crystal & space group & case & functional & density of states within about 0.4 eV of the Fermi level [states/eV per atom] \\
\hline
hexagonal Mg6CuGa2 & P-62m, no. 189 & neutral Mg vacancy (12-fold site), supercell of 27 atoms & LDA & 0.371 \\